DFT results

* Sb4Se3Te3 (Pm), -3% uniaxial strain along [100]: PBE+D3(BJ) computed band gap E_g 0.18 eV; vs observed: unstrained Sb2Se1.5Te1.5 (alloy): optical gap = 0.09 eV (optical properties)
* ZrWN2 (P-6m2): WC computed band gap E_g 0.00 eV
* α-Ta5Si3 (I4/mcm), +1.6% biaxial strain in (001), no Poisson relaxation: DFT-PBEsol computed band gap E_g 0.00 eV; vs observed: unstrained Ta5Si3 (I4/mcm): band gap = 0 eV (metallic, no gap)
* In2AlSb3 (P3m1): DFT-r2SCAN computed band gap E_g 0.39 eV
* Sc3C2F (P-3m1): GW (G0W0@PBE) computed band gap E_g 0.81 eV
* rock-salt SrSe (Fm-3m): HSE06@PBE computed band gap E_g 3.16 eV; vs observed: band gap = 3.81 eV (NaCl type, single crystal, 2 K, indirect, X conduction band to Γ valence band)
* InGaO3 (Cm): DFT-PBE computed band gap E_g 1.46 eV; vs observed: InGaO3 (β-Ga2O3 type, C2/m): band gap = 3.3 eV (approximate)
* SnGeSi2O8 (P2/m), +1.2% (001) biaxial strain: HSE06@PBE computed band gap E_g 3.84 eV